Calculated properties

When Zr substituting for Ti at the unstable stacking fault for 1/3[-12-10] slip on (10-10) in Ti (P6_3/mmc, #194) is calculated with DFT (r2SCAN) (remark: this method probably overstates the magnetism), the distance from Zr to its nearest atom (on the site nearest the fault plane) is 2.729 Å and the distance from Zr to its nearest atom (far from the fault) is 2.929 Å.